Simulation summary

OH-terminated α-cristobalite SiO2(101) with 4.9 single Si-OH groups per nm², band of the umbrella of CH3 bonded to N (6 modes per cell) at the reacting site after the step O-H* + Mo(NMe2)4 → O-Mo(NMe2)3* + HNMe2, in-plane cell area of 1.6 nm² by rev-vdW-DF2 (remark: not checked against measurements; the product may have lower forms) => absolute IR intensity A per cell (E-field perpendicular to the surface) 1.6 km/mol